## a Si vacancy near the interface of SiO2 on relaxed Si0.25Ge0.75(001), 1.0 Å into the Si0.25Ge0.75 from interface 1, at a site bonded to 1 Ge + 1 O + 2 Si
r²SCAN results
remark: one site in one model; includes a wider rearrangement of the stack; not converged with the cell's size; the same calculation in HSE06 missed its lab check
-1/-2 trap level above the Si0.25Ge0.75 valence band edge: 0.42 eV

## reaction Ni(acac)2* + H* → Ni(acac)* + Hacac* on Ni/Si-terminated NiSi(111) precovered with 2.6 H per nm², 1.54 nm² cell, Hacac: acetylacetone (enol), acac: acetylacetonate
harmonic transition-state theory on RPBE//rev-vdW-DF2 results
remark: the layer rearranges into a higher form than its reference, and a lower one may exist; the barrier may be far too high, as the path may not begin at the reactant's lowest pose; only an estimate, as no saddle converged; may be too fast, as any rise to the separated fragments isn't counted
log₁₀(k1/s⁻¹), forward step, per site with θ = 1 for each adsorbed reactant, T = 200 °C: -6.7
log₁₀(k1/s⁻¹), forward step, per site with θ = 1 for each adsorbed reactant, T = 300 °C: -3.4
log₁₀(k1/s⁻¹), forward step, per site with θ = 1 for each adsorbed reactant, T = 400 °C: -1.2

## SiHCl3 adsorbed on the Si-terminated Mo3Si(110) surface pre-covered by 7.4 Br nm⁻², supercell area of 1.35 nm²
RPBE//rev-vdW-DF2 results
remark: the same calculation in rev-vdW-DF2 missed its lab check on clean surfaces; it binds differently on the clean surface
ΔΔE_ads vs. clean surface (positive = weaker binding): 0.03 eV

## interstitial Cl in amorphous In-Ga oxide (In:Ga = 1:5), at a site where it rests at charge -1 as a chloride ion, with Cl bonded to In at 2.52 Å, Ga at 2.66 Å, Fermi level at the conduction band minimum, against ½Cl2
DD-PBE0 results
remark: a learned potential made the glass; not checked against measurements; one site in one model; includes a lasting rearrangement of the glass
defect formation energy, q = -1: -1.67 eV